DFT results

compound  space group  method  remark  density [g/cm3]  expt.
AgBiTeSe  P63mc  r²SCAN+rVV10  -  7.27  -
Y3Co2Al5  P4/mbm  r²SCAN  -  4.65  -
La12Ni6Sb  Im-3  r²SCAN  -  6.61  -
Ca2AuIn7  P-4m2  r²SCAN  -  6.72  -
Fe3B7O13I boracite  F-43c  r²SCAN+U  -  4.21  -
FeSb3(PO4)4  Pm  r²SCAN+U  -  4.14  -
CaMnSb2  P4/nmm  r²SCAN+rVV10  -  5.49  CaMnSb2 (SrZnSb2 type, Pnma): density 5.43 g/cm³ (single crystal, X-ray density, X-ray diffraction)
Ba3BiO6  R-3  r²SCAN  -  6.44  -
WNi3Pt4  I4/mmm  r²SCAN  -  17.3  -
In5Bi  R32  r²SCAN  -  7.80  -
(NH4)2RuCl6  Fm-3m  r²SCAN+rVV10  -  2.54  -
Ba2InAlO5  P63/mmc  r²SCAN  -  5.61  -
Nd5Tl3  I4/mcm  r²SCAN  elastically unstable  8.89  -
LaScMgPt2  I-4m2  r²SCAN  -  9.06  -
AlCrF5  Immm  r²SCAN+U  -  3.45  -
BiInSe3  Cmc21  r²SCAN+rVV10  elastically unstable  6.64  -
La2Rh3PdSb4  P-4m2  r²SCAN  -  8.89  -
Sr2Pt3AuBi4  P-4m2  r²SCAN+rVV10  -  11.5  -
AlCr4S8  F-43m  r²SCAN  -  3.39  -
Au5Al  C2/m  r²SCAN  -  16.4  -
Bi4Mn6O19  I23  r²SCAN+U  -  7.53  -
NbMo2Te2Se4  P3m1  r²SCAN+rVV10  -  6.79  -
BaPd2Bi2  P4/nmm  r²SCAN+rVV10  -  9.79  -
β-plumbic oxide  -  r²SCAN  -  9.39  density 9375 kg/m³, or 9.375 g/cm³ (tetragonal, 293 K)
ZrZnGa6  Cmmm  r²SCAN  -  6.88  -
BaBi(BF4)F6  Pnma  r²SCAN  -  4.22  -
Ba2MgPd4Sb3  P-4m2  r²SCAN  -  7.53  -
URuGa  P-62m  r²SCAN  -  12.4  -
La2MoO6  I-42m  r²SCAN  elastically unstable  5.23  -
Ni7As2Te  I4/mmm  r²SCAN  -  8.76  -
Ca2PtCu3Sn4  P-4m2  r²SCAN  -  7.29  -
UAs2  Pnma  r²SCAN  -  9.69  -